Computed values

Cd2AlBiO6 [R3], on the lattice of Cd2GaBiO6; GW (G0W0 from r2SCAN); calculated direct band gap: 1.583 eV